PBE run on ZnCdSi₂O₆ (space group No. 15) finished: electron effective mass = 0.39 m_e
r2SCAN run on Y₂NBr₃ (space group No. 72), at a pressure of 4.5 GPa finished: lattice constant a = 6.802 Å, lattice constant b = 13.12 Å, lattice constant c = 6.113 Å, density = 5.252 g/cm³, mean distance to the nearest neighbour = 2.548 Å, shortest distance from Y to its first shell of neighbours = 2.228 Å
WC run on AgNaO (space group No. 139) finished: calculated smallest direct gap = 1.419 eV
PBEsol run on AgGaTe2 (space group I-42d) finished: melting point = 788.5 K [experiment: melting point = 705 °C (chalcopyrite)]
SCAN run on VOCl (space group No. 13) (remark: doubtful: the gap is so narrow that the bands may be inverted) finished: hole mass (harmonic mean over directions) = 3.266 m_e
PET-OMat-S (machine-learned potential) run on TiAl₂ (space group No. 225) finished: lowest optical phonon at the zone centre (negative if imaginary) = 238.7 cm⁻¹
MS2 run on MnAs (space group No. 62) finished: density of states within about 0.2 eV of the Fermi level = 0.538 states/eV per atom, spin polarisation near the Fermi level = -28.89 %, largest spin moment on one atom = 1.887 μB [experiment: MnAs (NiAs type, P63/mmc): ordered moment = 3.5 μB (powder, for Mn, 130 K, magnetic form factor extrapolated to zero scattering vector, neutron diffraction)]
MACE-MPA-0 (machine-learned potential) run on TaSTe (space group No. 187) (remark: doubtful: it includes the strain energy of another functional's geometry) finished: formation energy = -0.64 eV/atom
PET-MAD-S 1.6 (machine-learned potential) run on ZnMgO₂ (space group No. 31), -1.6% [001] uniaxial strain (remark: without LO-TO splitting) finished: highest zone-center phonon = 631 cm-1
mBJ run on SnO₂ (space group No. 180) (remark: doubtful) finished: hole mass (harmonic mean over directions) = 9.335 m_e
PBEsol run on Co₁₂Ti₂P₇ (space group No. 174) (remark: doubtful: the average over energy may be far from the value at the Fermi level itself, and can even change the other way) finished: spin polarisation near the Fermi level = -9.54 %
PBE+D3(BJ) run on HfPtSe4 (space group P2/m), +1% uniaxial strain along [001] finished: energy relative to the unstrained cell = 0.425 meV/atom, uniaxial stress, positive in tension = 0.693 GPa